{"compound": "Nb₂AuGa", "space_group": "P4/mmm", "method": "r2SCAN meta-GGA", "unscreened plasma energy of free electrons [eV]": 5.26, "least unscreened plasma energy over polarisations [eV]": 4.25, "lowest plasmon [eV]": 14.60, "plasmonic quality −ε1/ε2 at 633 nm": 0.10, "sunlight absorbed by an opaque piece [%]": 39, "daylight through a 10 nm film [%]": 24}
{"compound": "CoPdSe₄", "space_group": "P2/m", "method": "r2SCAN+rVV10", "unscreened plasma energy of free electrons [eV]": 3.74, "least unscreened plasma energy over polarisations [eV]": 2.71, "lowest plasmon [eV]": 5.97, "sunlight absorbed by an opaque piece [%]": 43, "daylight through a 10 nm film [%]": 20, "width of hyperbolic range [eV]": 0.00}
{"compound": "Mg₂Rh₅Ge", "space_group": "Pbam", "method": "r2SCAN meta-GGA", "unscreened plasma energy of free electrons [eV]": 2.82, "least unscreened plasma energy over polarisations [eV]": 2.75, "lowest plasmon [eV]": 19.48, "plasmonic quality −ε1/ε2 at 633 nm": 0.33, "sunlight absorbed by an opaque piece [%]": 32, "daylight through a 10 nm film [%]": 21}
{"compound": "Y₂RuPt₃Ga₄", "space_group": "P4̄m2", "method": "r2SCAN meta-GGA", "unscreened plasma energy of free electrons [eV]": 4.39, "least unscreened plasma energy over polarisations [eV]": 3.41, "lowest plasmon [eV]": 14.43, "plasmonic quality −ε1/ε2 at 633 nm": 0.12, "sunlight absorbed by an opaque piece [%]": 40, "daylight through a 10 nm film [%]": 26}
{"compound": "Sc₅Ir₂", "space_group": "C2/c", "method": "r2SCAN meta-GGA", "unscreened plasma energy of free electrons [eV]": 1.65, "least unscreened plasma energy over polarisations [eV]": 1.23, "lowest plasmon [eV]": 12.73, "sunlight absorbed by an opaque piece [%]": 48, "daylight through a 10 nm film [%]": 30, "width of hyperbolic range [eV]": 0.00}
{"compound": "Mg₅CuZn", "space_group": "P4/mmm", "method": "r2SCAN meta-GGA", "unscreened plasma energy of free electrons [eV]": 7.05, "least unscreened plasma energy over polarisations [eV]": 6.68, "lowest plasmon [eV]": 11.20, "plasmonic quality −ε1/ε2 at 633 nm": 0.79, "sunlight absorbed by an opaque piece [%]": 21, "daylight through a 10 nm film [%]": 17}
{"compound": "BiInO₂", "space_group": "P6₃/mmc", "method": "r2SCAN meta-GGA", "unscreened plasma energy of free electrons [eV]": 6.43, "least unscreened plasma energy over polarisations [eV]": 2.61, "lowest plasmon [eV]": 11.01, "interband onset [eV]": 1.84, "plasmonic quality −ε1/ε2 at 633 nm": 0.95, "sunlight absorbed by an opaque piece [%]": 41}
{"compound": "Sr₂NiAuAs₂", "space_group": "P6̄m2", "method": "r2SCAN meta-GGA", "unscreened plasma energy of free electrons [eV]": 3.29, "least unscreened plasma energy over polarisations [eV]": 0.48, "lowest plasmon [eV]": 13.07, "sunlight absorbed by an opaque piece [%]": 59, "daylight through a 10 nm film [%]": 41, "width of hyperbolic range [eV]": 0.20}
{"compound": "Ca₂LaZn", "space_group": "I4/mmm", "method": "r2SCAN meta-GGA", "unscreened plasma energy of free electrons [eV]": 2.24, "lowest plasmon [eV]": 10.37, "plasmonic quality −ε1/ε2 at 633 nm": 0.80, "sunlight absorbed by an opaque piece [%]": 37, "daylight through a 10 nm film [%]": 43, "width of hyperbolic range [eV]": 0.00}
{"compound": "Ba₂Pt₃AuZn₄", "space_group": "P4̄m2", "method": "r2SCAN meta-GGA", "unscreened plasma energy of free electrons [eV]": 3.99, "least unscreened plasma energy over polarisations [eV]": 2.85, "lowest plasmon [eV]": 10.73, "plasmonic quality −ε1/ε2 at 633 nm": 0.53, "sunlight absorbed by an opaque piece [%]": 39, "daylight through a 10 nm film [%]": 33}
{"compound": "Mg3Zn4Ga2", "space_group": "C2/m", "method": "r2SCAN meta-GGA", "unscreened plasma energy of free electrons [eV]": 6.73, "least unscreened plasma energy over polarisations [eV]": 5.89, "lowest plasmon [eV]": 12.72, "sunlight absorbed by an opaque piece [%]": 25, "daylight through a 10 nm film [%]": 8, "width of hyperbolic range [eV]": 0.00}
{"compound": "Ca₂Ir₃PtSn₄", "space_group": "P4̄m2", "method": "r2SCAN meta-GGA", "unscreened plasma energy of free electrons [eV]": 3.58, "least unscreened plasma energy over polarisations [eV]": 2.35, "lowest plasmon [eV]": 14.01, "plasmonic quality −ε1/ε2 at 633 nm": 0.54, "sunlight absorbed by an opaque piece [%]": 39, "daylight through a 10 nm film [%]": 36}